DFT results

1. BaHo2S4 (Pnma): r2SCAN+rVV10 mean Bader charge on barium atoms 1.48 e, mean Bader charge on holmium atoms 1.98 e, mean Bader charge on sulfur atoms -1.36 e
2. tetragonal SnAlAu (P4/nmm): r²SCAN imaginary part of the interband dielectric function at 3 eV 15, imaginary part of the interband dielectric function at 5 eV 4.6
3. tetragonal HfRa₂Se₄ (I4/mmm): r2SCAN+rVV10 5d-projected electron count per Hf site in the occupied bands 2.8, 4p-projected electron count per Se site in the occupied bands 5.0, Se 4p-band center vs. VBM (occupied states) -1.77 eV
4. orthorhombic CaCrO₄·H₂O (Pbca): r²SCAN hull distance 8 meV atom⁻¹, cohesive energy (E_coh) 4.74 eV per atom, mass per unit volume 2.84 g/cm^3 [measured: density = 2.79 g/cm³]
5. tetragonal AuNi₂Y₂ (P4/mbm): r²SCAN DOS at EF with SOC 0.69 per eV per atom
6. monoclinic AcAlP₂O₈ (C2/m): HSE06 theoretical smallest direct band-gap energy Eg,dir 6.92 eV, theoretical Eg (with SOC) 6.93 eV, theoretical smallest same-k valence-to-conduction gap with SOC 6.93 eV
7. orthorhombic SnScSe₃ (Cmc2₁): r2SCAN+rVV10 R(450 nm) 33 %, R(550 nm) 34 %, R(633 nm) 34 %, R(650 nm) 34 %
8. LaCu2GaSi (P4/nmm): r²SCAN unscreened intraband plasma energy 5.15 eV, smallest principal value of unscreened ħω_p 4.64 eV, ħω of the lowest plasmon 14.22 eV, plasmonic quality factor −ε1/ε2 at 633 nm 0.07, absorptance averaged over the solar spectrum in the opaque limit 42 %, daylight transmission at 10 nm thickness 32 %
9. monoclinic Sc₆P₂S₃ (C2/m): r²SCAN imaginary part of the interband dielectric function at 0.5 eV 35, imaginary part of the interband dielectric function at 0.75 eV 33, imaginary part of the interband dielectric function at 1 eV 35, imaginary part of the interband dielectric function at 1.25 eV 22, imaginary part of the interband dielectric function at 1.5 eV 16, imaginary part of the interband dielectric function at 2 eV 6.5
10. tetragonal copper(I) iodide: r2SCAN+rVV10 mean Bader charge on copper atoms 0.36 e, mean Bader charge on iodine atoms -0.36 e
11. monoclinic Ba₂OsO₆H (Cm): r²SCAN hull distance 0.0 meV atom⁻¹, cohesive energy (E_coh) 5.19 eV per atom, mass per unit volume 6.43 g/cm^3, SOC-corrected formation energy -2.036 eV per atom
12. trigonal TiNpTlCl₆ (P3̄1c): r2SCAN+U magnitude of ms(Np) with SOC 3.57 μB, magnitude of ms(Ti) with SOC 1.57 μB